First-principles data

(2×1) Si(100) with F on every dimer atom, one each, etch step (*Si)2(*SiF)SiF + HF(g) → (*Si)2SiF2 + *SiHF (HF breaking the Si-Si dimer bond), in-plane supercell area: 1.18 nm2 by transition-state theory on ωB97M-V//r2SCAN+rVV10 with a CCSD(T) cluster correction (remark: r2SCAN+rVV10 missed its lab check on barriers) → log10 of the rate per vacant site in s⁻¹ for barrier crossing from the gas phase, 1 Torr and 25 °C -20.6, log10 of the rate per vacant site in s⁻¹ for barrier crossing from the gas phase, 1 Torr and 250 °C -10.4, log10 of the rate per vacant site in s⁻¹ for barrier crossing from the gas phase, 1 Torr and 600 °C -4.9, log10(k/s⁻¹) from the adsorbed state at 25 °C -15.1, log10(k/s⁻¹) from the adsorbed state at 250 °C -3.2